Formula	Symmetry	Method	Remark	Result
I	I4/mmm	vdW-DF3-opt1	doubtful	average electron speed at the Fermi level 13.05 10⁵ m/s
Ba₂UCuO₆	I4/mmm	DFT-r2SCAN	-	calculated electronic band gap 1.2 eV